DFT results

compound & space group & system & functional & remark & result \\
\hline
4-formula-unit SrTiO$_3$ perovskite supercell with 3 Ba substituted for Sr & - & lowest arrangement found, (110) film clamped to the lattice of SrRuO3, space group Pmm2, pseudocubic axes a ≤ b & DFT (LDA) & not checked against measurements; for one orientation of the dopants & lattice constant a 3.915 Å; lattice constant b 3.915 Å; lattice constant c 3.864 Å; volume per formula unit 59.22 Å³; mean bond angle at the anions that join octahedra 175.4 degrees; largest deviation of a cell angle from 90° 1.5 degrees \\
α-cristobalite SiO2(101) with 4.9 F per nm² & - & etch step (*O)3SiF + FNO(g) → (*O)2SiF2 + *ONO (FNO breaking the Si-O back bond), 1.63 nm² cell & r2SCAN+rVV10 & this method missed its lab check on barriers; a lower path may exist & activation barrier (from the adsorbed state) 0.60 eV; transition-state energy (relative to the separated reactants) 0.28 eV; reverse barrier 0.07 eV; overall barrier (largest rise from any state to a later one) 0.60 eV \\
amorphous In-Ga-Zn oxide (In:Ga:Zn = 1:3:6) & - & In atom (bonded to 6 O at 2.03 to 2.49 Å), defect-free, quenched sample 4 & DFT (r2SCAN) & such values missed their lab check, which had only other elements; a learned potential made the glass; the sign means little, as η is near 1 & quadrupole coupling C_Q of ¹¹⁵In 356 MHz; field-gradient asymmetry η 0.99 \\
SiH$_3$OC(CH$_3$)(CHC(CH$_3$)(O))(ads) → SiH$_2$OC(CH$_3$)(CHC(CH$_3$)(O))(ads) + H(ads) on NiSi$_2$(111) (Si-terminated) & - & - & r2SCAN+rVV10//rev-vdW-DF2 & the same calculation in rev-vdW-DF2 missed its lab check; a lower, chelated state may have been missed & activation barrier from the adsorbed reactant 0.73 eV \\
hydroxylated ZrO$_2$($\bar{1}$11) in the monoclinic phase, with 4.5 bridging OH/nm² & - & reaction O-H* + MoCp2H2 → O-MoH(C5H5)2* + H2 (MoCp2H2 = bis(cyclopentadienyl)dihydridomolybdenum), 10 Pa gas pressure, 1.33 nm² cell & transition-state theory on rev-vdW-DF2//r2SCAN+rVV10 & this method missed its lab check on sticking probabilities; includes a rearrangement of the surface; with estimated vibrations & log10 of the net rate per site in s⁻¹, ignoring competing reactions (150 °C) -13.9; log10 of the net rate per site in s⁻¹, ignoring competing reactions (250 °C) -11.4; log10 of the net rate per site in s⁻¹, ignoring competing reactions (350 °C) -9.7; log10 of the net rate per site in s⁻¹, ignoring competing reactions (450 °C) -8.4 \\
reaction [BiF(H$_2$O)$_7$]²⁺ + F⁻ ⇌ [BiF$_2$(H$_2$O)$_5$]⁺ + 2 H$_2$O in aqueous solution & - & - & r2SCAN-D4/SMD//B3LYP-D4 with no outer waters & the same calculation in ωB97M-V/SMD missed its lab check; the method's mean absolute error on like measurements is 8.8 log units & log10 of the binding constant at 25 °C 20.1 \\
rock salt MgO & - & Mn on the Mg site ($\mathrm{Mn_{Mg}}$), ground-state configuration in each charge state & hybrid DFT (HSE06) & not checked against measurements & relaxation volume (charge +1, Fermi level at the valence band top) 0.6 Å³; relaxation volume (charge +1, Fermi level at the conduction band bottom) 10.9 Å³ \\
a-In-Zn-O (cation ratio In:Zn = 5:1) & - & In atom (bonded to 5 O; 2.85 Å from the defect) at interstitial H (charge +1; as a hydroxyl; nearest metals In at 2.5 Å, In at 2.7 Å, In at 2.8 Å, In at 2.8 Å and In at 2.9 Å) & DFT (r2SCAN) & such values missed their lab check, which had only other elements; a learned potential made the glass & quadrupole coupling C_Q of ¹¹⁵In 256 MHz; field-gradient asymmetry η 0.56 \\
zero-bias junction of FE Hf$_{0.5}$Zr$_{0.5}$O$_2$(001) (Pca2_1) with C-terminated TaC(111) on both sides & - & 8 cation planes thick, ordered alloy, rock-salt TaC strained to fit the film, single domain, polarization counted from cubic fluorite & r2SCAN+rVV10 & not checked against measurements; an electrode reconstructed; an interface reacted & out-of-plane electric field in the film (negative if it opposes the polarization) 1.0 MV/cm \\
Ti & P6$_3$/mmc, #194 & N atoms randomly occupying interstitial sites, c = 3.1/100 per lattice site, no phonons, direction-averaged & LDA + Kubo-Greenwood on PBEsol geometries & not checked against measurements; the extrapolation to zero broadening is over 20% unsure; may be somewhat high, as the method gives the perfect crystal a resistivity too & residual resistivity 35.7 μΩ cm; residual resistivity per defect concentration 11 μΩ cm per % of sites \\
TiN (100), bare & - & reaction [CH3O]* + Ru(PhEt)(Et-chd) → [CH3O]Ru(PhEt)* + Et-chd (Ru(PhEt)(Et-chd) = (1-ethyl-1,4-cyclohexadiene)(ethylbenzene)ruthenium) at a full inhibitor layer of trimethoxy(propyl)silane (bound by Si(nPr)(OMe)3 → SiC5H13O2* + CH3O*; 1.7 per nm²), less one molecule per cell,, slab cell with a surface area of 1.78 nm² & optB88-vdW//r2SCAN+rVV10 & not checked against measurements; a spectator ligand has slipped on or left its metal & reaction energy (from the separated reactants to the adsorbed products) 0.91 eV \\
the gas-phase dissociative electron attachment e⁻ + OBr2 → BrO + Br⁻ & - & - & B2GP-PLYP-D3(BJ)//ωB97X-D3(BJ) & not checked against measurements & thermochemical threshold energy at 0 K -1.92 eV \\
the first transition state in the aqueous cleavage of the Si-N bond of SiF3-NHSiH3 (a cluster model of silicon nitride) by HF with acetic acid & - & 3 further explicit waters, etchant at 1 mol/L, its parts already together, associative path; at this point: Si-F forms and H transfer & B3LYP-D4/C-PCM & - & Si-N distance (bond to the leaving group) 1.669 Å; magnitude of the imaginary frequency 85 cm-1; Si-F distance (forming bond) 2.632 Å; angle between the forming bond and the bond to the leaving group 79 degrees \\
interstitial K in amorphous CaMgSi$_2$O$_6$ & - & charge q = 0, average of all cells & DFT (r2SCAN) & a learned potential made the glass; charge or spin leaves the guest in some cells & Bader charge of K (at the start of migration) 0.83 e; net spin moment (at the start of migration) 1 μB; distance from K to its nearest atom (at the start of migration) 2.59 Å; strain energy of the glass (at the start of migration) 0.94 eV \\
RhAl & Pm-3m & jump of one host Rh atom into a neighboring Rh vacancy, 2.98 Å jump with fractional vector 1, 0, 0 & PBEsol + a wind-force scattering model & the same calculation in r2SCAN missed its lab check; the scattering model may not suit this case; its sign is often wrong in transition metals & electron-wind coefficient K, the wind's effective charge times the resistivity (negative if pushed along the electron flow) (current along the jump) 78 μΩ cm \\
Ge(001)-(2×1), bare except at the reaction site & - & reaction CH3* + H* → CH4(g) (recombinative desorption) at the two atoms of one dimer (Ge-CH3 and Ge-H), lateral cell area of 2.56 nm² & transition-state theory on r2SCAN+rVV10 & this method missed its lab check on barriers & log10 of the rate constant of crossing the barrier in s⁻¹ (300 °C) -7.7; log10 of the rate constant of crossing the barrier in s⁻¹ (400 °C) -4.5; log10 of the rate constant of crossing the barrier in s⁻¹ (500 °C) -2.2 \\
polar orthorhombic ZrO$_2$ (space group 29) with cation-site Be at 3.12% and compensating O vacancies on 1.56% of the O sublattice & - & mechanically free, single Zr$_{31}$BeO$_{63}$ SQS, monodomain, long axis as 1, polarization as 3, sign of P taken from the fluorite reference & DFT (LDA) & not checked against measurements; uncertain, as one strain is very soft & piezoelectric constant d33 -9.8 pm/V; piezoelectric constant d31 4.9 pm/V; piezoelectric constant d32 -6.6 pm/V; piezoelectric constant d15 6.0 pm/V; piezoelectric constant d24 12.9 pm/V \\
inward diffusion of Cl at the Si-terminated tetragonal WSi2(112) surface & - & 1.2 Cl atoms/nm², from its most stable site on the surface to that 2.15 to 4.3 Å deep & rev-vdW-DF2 & not checked against measurements; rough, as the saddle is mainly a motion of other atoms; the saddle leads to a state with a displaced host atom & rate prefactor (300 °C) 8.4e+11 s⁻¹ \\
gas-phase reaction Si(OMe)3(O2CH) → SiH(OMe)3 + CO2 & - & - & PBE0-D3(BJ) & not checked against measurements & activation enthalpy at 298 K (one step) 215.2 kJ/mol; activation entropy at 298 K and 1 bar (one step) -17 J/(mol K) \\
tetragonal (P42/nmc) Hf$_{0.5}$Zr$_{0.5}$O$_2$ co-doped with Y on 6.25% and Ce on 3.12% of the cation sites, with compensating vacancies on 1.56% of the O sites & - & fully relaxed Zr$_{15}$Hf$_{14}$Y$_2$CeO$_{63}$ supercell, one special quasi-random structure & DFT (LDA) & not checked against measurements & mean optical permittivity 5.42 \\
clean RuAl(110) slab & - & C atom (bonded to 2 H, N and C) of intact adsorbed HNEtMe, 1.00 nm⁻² coverage & r2SCAN+rVV10 & - & shortest bond length C-H 1.09 Å; longest bond length C-H 1.10 Å; bond length C-N 1.48 Å; bond length C-C 1.51 Å; height above the adsorbate-free surface's top heavy atom 3.2 Å \\
BN & F-43m & interstitial N, charge +1, spin 1, about D2d symmetry, nucleus: N with 4 B at 1.52 to 1.58 Å, 2.25 Å from the atom with the most spin, mean of 8 alike & r2SCAN on HSE06 geometries & - & net spin on the atom (in its Voronoi cell) 0.040 electrons \\
V_O defect in amorphous InGaZnO$_4$ with a low density of 5.53 g/cm³ & - & 168-atom supercell, sample 1 & hybrid DFT (HSE06) & a learned potential made the glass; not checked against measurements; the RPA puts such levels lower in energy & transition level below conduction band (+2/0, between each charge's most stable site) -0.06 eV \\
layered hexagonal ZnO doped with 75 cat% Mg, held flat & - & fully relaxed Mg$_{36}$Zn$_{12}$O$_{48}$ supercell, one special quasi-random structure & DFT (LDA) & not checked against measurements & energy relative to the wurtzite phase -55.8 meV per formula unit \\